First-principles data

## MgZnGeO4 [Imma]
rigid-ion Morse (force field) results
Debye temperature derived from elastic moduli: 592.7 K

## orthorhombic ordered In0.8Al0.2Sb [Imm2]
PET-OMAD-S (machine-learned potential) results
Debye temperature derived from elastic moduli: 201.7 K

## rhombohedral LuGaCO [R-3m]
DFT (PBEsol) results
Debye temperature derived from elastic moduli: 485.0 K

## rhombohedral RbTaO3 [R-3]
DFT (PBEsol) results
Debye temperature derived from elastic moduli: 300.6 K